Computed values

fcc copper | r²SCAN | mean Bader basin volume (Cu): 11.4 Å³
monoclinic Rh₂CuAl₈ intermetallic [No. 12] | r²SCAN | mean Bader basin volume (Rh): 33.1 Å³ | mean Bader basin volume (Cu): 20.2 Å³ | mean Bader basin volume (Al): 9.5 Å³